We ran DD-r²SCANH on an oxygen substitutional on fluorine in cubic InLaF₆ (Fm3̄m) (1-in-24 replacement) and found that its total spin magnetic moment of the cell is 1 Bohr magnetons and its largest atomic spin magnetic moment is 1.002 Bohr magnetons.

When a zinc substitutional on gallium in monoclinic GaBiO₃ (P2₁/c) (1-in-8 replacement) is calculated with r²SCAN, the total spin magnetic moment of the cell is 1 Bohr magnetons and the largest atomic spin magnetic moment is 0.194 Bohr magnetons.

When the neutral fluorine vacancy (3-fold site) in orthorhombic CuBa₂F₆ (Cmce) (36-site supercell) is calculated with r²SCAN, the total spin magnetic moment of the cell is 3 Bohr magnetons and the largest atomic spin magnetic moment is 0.695 Bohr magnetons.

When the neutral lithium vacancy in tetragonal GaCd₂LiS₄ (I4̄2m) (32-site supercell) is calculated with r²SCAN, the total spin magnetic moment of the cell is 0.999 Bohr magnetons and the largest atomic spin magnetic moment is 0.128 Bohr magnetons.

We ran SCAN+rVV10 on a sulfur substitutional on chlorine in triclinic NbSe₂ICl (P1̄) (1-in-6 replacement) and found that its total spin magnetic moment of the cell is 1 Bohr magnetons and its largest atomic spin magnetic moment is 0.539 Bohr magnetons.

When Sb substituting for Li in ferroelectric LiNbO3 (R3c) (1 in 8) is calculated with r²SCAN+D3(BJ) (remark: doubtful: the moment doesn't fit the electron count, so bands are partly filled on this k-mesh), the total spin magnetic moment of the cell is 0.741 Bohr magnetons and the largest atomic spin magnetic moment is 0.099 Bohr magnetons.

When the neutral iron vacancy (site 2 of 2) in triclinic FeLiO₃ (P1) (30-site supercell) is calculated with r²SCAN (remark: not the ground state; doubtful: the run may have ended in a false, metastable or unconverged electronic or spin state), the total spin magnetic moment of the cell is 12 Bohr magnetons and the largest atomic spin magnetic moment is 2.240 Bohr magnetons.

When Hf substituting for Lu in NaLuRuH6 (F-43m) (1 in 4) is calculated with LDA (VWN) (remark: doubtful), the total spin magnetic moment of the cell is 0.001 Bohr magnetons and the largest atomic spin magnetic moment is 0.000 Bohr magnetons.

We ran r²SCAN on Ba substituting for K (12-fold site) in K3ScV2O8 (P-3m1) (11.1% Ba) and found that its total spin magnetic moment of the cell is 0.996 Bohr magnetons and its largest atomic spin magnetic moment is 0.119 Bohr magnetons.

When a mercury substitutional on indium in orthorhombic InYO₃ (Pnma) (1-in-8 replacement) is calculated with PBEsol, the total spin magnetic moment of the cell is 1 Bohr magnetons and the largest atomic spin magnetic moment is 0.242 Bohr magnetons.

When the neutral indium vacancy (next to 4 P) in rhombohedral Ga₄In₃P₃As₄ (R3m) (42-site supercell) is calculated with LDA (remark: doubtful: the moment doesn't fit the electron count, so bands are partly filled on this k-mesh), the total spin magnetic moment of the cell is 0.771 Bohr magnetons and the largest atomic spin magnetic moment is 0.345 Bohr magnetons.

When a selenium substitutional on phosphorus in monoclinic InNaK₂P₂ (C2/c) (1-in-8 replacement) is calculated with r²SCAN (remark: doubtful: the moment doesn't fit the electron count, so bands are partly filled on this k-mesh), the total spin magnetic moment of the cell is 0.556 Bohr magnetons and the largest atomic spin magnetic moment is 0.061 Bohr magnetons.